Simulation summary

crystal  space group  functional  result
tetragonal Y<sub>5</sub>NiAg<sub>4</sub>  P4/mmm  DFT-r2SCAN  mean Bader basin volume (Y) 16.9 Å³; mean Bader basin volume (Ni) 25.4 Å³; mean Bader basin volume (Ag) 29.7 Å³
rhombohedral Co<sub>2</sub>O<sub>3</sub> (cobaltic oxide)  R-3  r²SCAN+U  mean Bader basin volume (Co) 7.3 Å³; mean Bader basin volume (O) 10.2 Å³
La5Sn2Sb2  Cmce  r²SCAN+rVV10  mean Bader basin volume (La) 26.0 Å³; mean Bader basin volume (Sn) 39.0 Å³; mean Bader basin volume (Sb) 44.4 Å³
Ca3Au2Sn2  C2/m  DFT-r2SCAN  mean Bader basin volume (Ca) 15.1 Å³; mean Bader basin volume (Au) 30.6 Å³; mean Bader basin volume (Sn) 41.2 Å³
monoclinic La<sub>4</sub>AsN<sub>2</sub>Te<sub>2</sub>  C2/m  r²SCAN+rVV10  mean Bader basin volume (La) 22.5 Å³; mean Bader basin volume (As) 32.7 Å³; mean Bader basin volume (N) 16.9 Å³; mean Bader basin volume (Te) 44.8 Å³
DyCu2Ge2 (dysprosium copper germanide)  I4/mmm, tetragonal  DFT-r2SCAN  mean Bader basin volume (Dy) 16.8 Å³; mean Bader basin volume (Cu) 13.9 Å³; mean Bader basin volume (Ge) 19.1 Å³
triclinic C<sub>9</sub>H<sub>16</sub>B<sub>9</sub>CoP<sub>2</sub>  P-1  r²SCAN+rVV10  mean Bader basin volume (Co) 9.2 Å³; mean Bader basin volume (B) 6.4 Å³; mean Bader basin volume (C) 10.6 Å³; mean Bader basin volume (P) 22.8 Å³; mean Bader basin volume (H) 9.1 Å³
orthorhombic PdPtSb  Pnma  DFT-r2SCAN  mean Bader basin volume (Pd) 17.4 Å³; mean Bader basin volume (Pt) 19.8 Å³; mean Bader basin volume (Sb) 17.9 Å³
tetragonal ordered Hf<sub>0.5</sub>Zr<sub>0.5</sub>Rh<sub>2</sub>Zn  P4/mmm  DFT-r2SCAN  mean Bader basin volume (Hf) 12.1 Å³; mean Bader basin volume (Zr) 12.1 Å³; mean Bader basin volume (Rh) 18.4 Å³; mean Bader basin volume (Zn) 12.0 Å³
CoSn3  I41/acd  DFT-r2SCAN  mean Bader basin volume (Co) 14.2 Å³; mean Bader basin volume (Sn) 23.3 Å³
Mn3Am2Sb4S12  C2/m  DFT-r2SCAN  mean Bader basin volume (Mn) 11.3 Å³; mean Bader basin volume (Am) 20.4 Å³; mean Bader basin volume (Sb) 21.9 Å³; mean Bader basin volume (S) 25.0 Å³
monoclinic BiP<sub>2</sub>O<sub>7</sub>  P2<sub>1</sub>/c  DFT-r2SCAN  mean Bader basin volume (Bi) 15.7 Å³; mean Bader basin volume (P) 2.9 Å³; mean Bader basin volume (O) 16.7 Å³
monoclinic MnNb<sub>2</sub>O<sub>6</sub> (manganese niobate)  C2/m  r²SCAN+U  mean Bader basin volume (Mn) 10.7 Å³; mean Bader basin volume (Nb) 9.5 Å³; mean Bader basin volume (O) 14.2 Å³
hexagonal La<sub>3</sub>Mg<sub>3</sub>IrAu<sub>2</sub>  P-62m  DFT-r2SCAN  mean Bader basin volume (La) 24.3 Å³; mean Bader basin volume (Mg) 8.6 Å³; mean Bader basin volume (Ir) 45.8 Å³; mean Bader basin volume (Au) 38.3 Å³
Y3Fe7Ga2  R-3m  DFT-r2SCAN  mean Bader basin volume (Y) 15.3 Å³; mean Bader basin volume (Fe) 16.4 Å³; mean Bader basin volume (Ga) 16.7 Å³
RuCl2F5  P-1, triclinic  r²SCAN+rVV10  mean Bader basin volume (Ru) 9.7 Å³; mean Bader basin volume (Cl) 26.8 Å³; mean Bader basin volume (F) 14.6 Å³